Compound & Space group & System & Theory & Remark & Result \\
\hline
c-C5H6/TiN(100) (N/Ti-terminated) & - & - & r²SCAN+rVV10//rev-vdW-DF2 & the same calculation in rev-vdW-DF2 missed its lab check on binding energies & free energy of adsorption with harmonic vibrational contributions at 200 °C and 10 Pa 0.39 eV; free energy of adsorption with harmonic vibrational contributions at 300 °C and 10 Pa 0.63 eV; free energy of adsorption with harmonic vibrational contributions at 400 °C and 10 Pa 0.87 eV \\
amorphous InGaZnO4 & - & O atom (bonded to 1 In and 2 Ga; 2.38 Å from the defect) at an O vacancy (charge 0; the missing O was bonded to 2 Ga and 1 Zn; nearest metals Ga at 1.1 Å, Zn at 2.1 Å, Ga at 2.8 Å, Ga at 3.0 Å and Ga at 3.2 Å) & DFT (r2SCAN) & such values missed their lab check; a learned potential made the glass & C_Q(¹⁷O) 5.29 MHz; η (EFG) 0.67 \\
interstitial H near the interface of amorphous Al2O3 on amorphous InGa3Zn2O8 & - & 5.5 Å into the amorphous InGa3Zn2O8 from interface 2, bonded to 1 O at charge +1, bonded to 2 Ga at charge -1 & hybrid DFT (HSE06) & one site in one model; this method missed its lab check & effective correlation energy U for defect charge q = 0 -4.13 eV \\
aqueous equilibrium [Cr(H2O)6]³⁺ + C6H5O7³⁻ ⇌ [Cr(C6H5O7)(H2O)3] + 3 H2O & - & ligand, in any protonation state: citrate & LC-ωPBE-D3(BJ)/SMD//B3LYP-D4 with no outer waters & the same calculation in ωB97M-V/SMD missed its lab check; the method's mean absolute error on like measurements is 8.8 log units & log K for binding at 25 °C 42.7 \\
orthorhombic AlHf & Cmcm & off-center Cl on the Al site & DFT (PBEsol) & not checked against measurements & formation energy above that of the most favorable Cl site, at the Hf-rich extreme where the formation energy of a native defect falls to zero 0.00 eV; formation energy above that of the most favorable Cl site, at the Al-rich extreme where the formation energy of a native defect falls to zero 0.00 eV; formation energy above that of the most favorable Cl site, for chemical potentials at the middle of their allowed range 0.00 eV \\
c-elemental silicon & - & defect pair of a zinc substitutional and a nitrogen substitutional, charge 0, spin 1/2, about Cs symmetry, nucleus: Si with 4 Si at 2.36 to 2.37 Å, 3.85 Å from the atom with the most spin, mean of 2 alike & hybrid DFT (HSE06) & the isotropic part lacks core polarization & Si-29 contact hyperfine constant -6.67 MHz; anisotropic ²⁹Si hyperfine constant b (A∥ = a + 2b) -2.71 MHz \\
dried a-SiO2 with strained, exposed Si atoms and 1.4 free OH groups per nm² & - & O atom (in C5H7O2; bonded to C, and to Si of the surface; O-C 1.27 Å, O-surface Si 1.92 Å) of reacted acetylacetone (enol) (split into C5H7O2 (on Si) and H (on O)), coverage = 0.69/nm2 & r²SCAN ΔSCF on r²SCAN+rVV10 geometries & its lab check passed, but had no case like this; one small patch, and a learned potential made the glass; the surface is metastable, as it has a lower form; other products may be lower & O 1s BE (vs. E_vac of the adsorbate-free surface, one-point calibration to experiment) 538.46 eV; O 1s BE shift from the substrate signal 0.29 eV; initial-state component of the O 1s binding energy shift with respect to the substrate line 0.94 eV; final-state term of ΔE_B(O 1s) relative to the substrate peak -0.65 eV \\
hexagonal gallium mononitride & - & antisite nitrogen on the gallium sublattice, charge +1, C3v symmetry, local vibrational mode: the 4th highest of 5, in a phonon gap & DFT (r2SCAN) & its lab check passed, but had no case like this & ω_harm 398 cm^-1; localised-mode wavenumber in the harmonic approximation for ¹⁵N rather than ¹⁴N on the defect's N site 393 cm^-1; ω_harm (¹⁴N → ¹⁵N at a nearby N site) 394 cm^-1 \\
amorphous In-Ga oxide (In:Ga = 3:1) & - & In atom (bonded to 5 O; 3.46 Å from the defect) at interstitial H (charge +1; as a hydroxyl; nearest metals Ga at 2.5 Å, In at 2.7 Å, Ga at 2.9 Å, Ga at 3.2 Å and In at 3.2 Å) & DFT (r2SCAN) & such values missed their lab check, which had only other elements; a learned potential made the glass & indium-115 quadrupolar coupling C_Q 302 MHz; η (EFG) 0.69 \\
gaseous RuCpCl & - & name: chloro(cyclopentadienyl)ruthenium & ωB97X-D3(BJ) & - & shortest center-to-ligand Ru-C distance 2.076 Å; longest Ru–C distance from the central atom to a ligand 2.131 Å; d(Ru–Cl) 2.254 Å; Cl–Ru–Cp bond angle 158 degrees \\
aqueous [La(HO2)2(H2O)5]⁺ & - & distorted tricapped trigonal prismatic, singlet, ligand bound by 2 O and 2 OH, protonated at coordinated O ×2; ligand, in any protonation state: peroxide & ωB97M-V/SMD//B3LYP-D4 with no outer waters & - & lowest Wiberg bond order from La to the ligand's O 0.37; highest Wiberg bond order from La to the ligand's O 0.44; lowest Wiberg bond order from La to the ligand's OH 0.19; highest Wiberg bond order from La to the ligand's OH 0.22; minimum La–water Wiberg bond order 0.20; largest La–O(water) Wiberg bond index 0.24 \\
bare molybdenum(110) & - & bis(tert-butylimido)bis(dimethylamido)molybdenum adsorbed on a full inhibitor layer of (dimethylamino)trimethylsilane (bound by SiMe3(NMe2) → SiC5H14N* + ½ H2; 2.0 per nm²), less one molecule per cell,, simulation cell cross-section 1.54 nm² & r²SCAN+rVV10 & - & minimum N(molecule)–Mo(surface) distance 2.17 Å; d_min(Mo_mol–Mo_surf) 2.78 Å; h(Mo) of the precursor above the uppermost heavy atom of the unperturbed layer -2.3 Å; net Bader charge on the adsorbed molecule -1.13 e \\
β-PbF2(111) & - & reaction Pb(CH3)* + F* → Pb vacancy + PbF(CH3)(g) at a top Pb atom (originally bonded to 7 F), 1.35 nm² cell & RPBE//r²SCAN+rVV10 & not checked against measurements; the vacancy's form may be peculiar to r2SCAN+rVV10 & desorption energy of the etching product 0.47 eV \\
clean (111) surface of rhodium & - & surface Rh atom (bonded to 9 Rh, and to Ru of the adsorbate; level with the adsorbate-free surface's top heavy atom; one of 3 alike) beside the adsorbed product of the step RuCp2 → Ru(C5H5)* + C5H5*, coverage = 1.01/nm2 & r²SCAN ΔSCF on r²SCAN+rVV10 geometries & its lab check passed, but had no case like this; the product may have lower forms & Rh 3d5/2 BE (vs. E_F, one-point calibration to experiment) 307.06 eV; Rh 3d5/2 BE shift from the substrate signal -0.16 eV; initial-state component of the Rh 3d5/2 binding energy shift with respect to the substrate line -0.20 eV; final-state term of ΔE_B(Rh 3d5/2) relative to the substrate peak 0.04 eV \\
interstitial H in amorphous In-Ga oxide (In:Ga = 2:1) & - & 180-atom sample no. 4 & DD-PBE0 & a learned potential made the glass; not checked against measurements & (+1/-1) transition level below the conduction band minimum (most stable site for each charge state, hydride only for charge -1) -0.54 eV; energy separation E_C − E_T for the +1/-1 transition between the lowest-energy sites of the two charge states -0.37 eV \\
(0001) face of ruthenium with 25% of its hcp hollows filled by oxygen in a 2×2 superstructure & - & surface Ru atom (bonded to H and 9 Ru, and to B of the adsorbate; 1.2 Å below the adsorbate-free surface's top heavy atom; one of 2 alike) beside reacted BH3 (split into BH2 (on O and Ru) and H (on Ru)), coverage = 0.99/nm2 & r²SCAN+rVV10 & other products may be lower & d_Ru-H 1.75 Å; smallest bond length d(Ru–Ru) 2.59 Å; longest Ru–Ru bond length 2.73 Å; Ru–B bond length to the adsorbate 2.24 Å \\